Simulation summary

AM05 predicts that AuY in Pm3̄m, no. 221 (same cell size and shape as MgY) (remark: without LO-TO splitting) has a maximum zone-center phonon frequency (no LO-TO splitting) of 37 cm-1.
PET-OMat-S (machine-learned potential) predicts that Al3NP2 in Imm2 (remark: without LO-TO splitting) has a maximum zone-center phonon frequency (no LO-TO splitting) of 639 cm-1.